Simulation summary

r2SCAN+rVV10 shifted to the HSE06 gap gives NaHoSe$_2$ in No. 166 an ordinary-ray index of refraction at a wavelength of 589 nm of 2.55 and an index of refraction for c-polarized light (589 nm) of 2.38.
r2SCAN shifted to the HSE06 gap gives Rb3MnH5 in I4/mcm an ordinary-ray index of refraction at a wavelength of 589 nm of 1.70 and an index of refraction for c-polarized light (589 nm) of 1.71.
r2SCAN+rVV10 shifted to the HSE06 gap predicts that Rb2YGaCl6 in R-3 has an ordinary-ray index of refraction at a wavelength of 589 nm of 1.81 and an index of refraction for c-polarized light (589 nm) of 1.78.
r2SCAN shifted to the HSE06 gap gives Cu4O(AsO4)2 in P-1 a refractive index at 589 nm nearly normal to the ac plane of 1.89, a refractive index at 589 nm in a direction 45° from the a axis of 2.03 and a RI at 589 nm (23° from the c axis) of 2.05.